| Crystal | Space group | Case | Method | Result |
|---|---|---|---|---|
| NiGe2 | Cmce | - | r2SCAN | formation energy -0.1 eV per atom |
| Ir2In2B | Immm | (100)-oriented surface | PET-MAD, on a structure that it relaxed and DFT didn't | adsorption energy of H by a learned potential, which relaxed the structure -0.10 eV; adsorption energy of S by a learned potential, which relaxed the structure -1.15 eV; adsorption energy of H less that of S by a learned potential, which relaxed the structure 1.05 eV |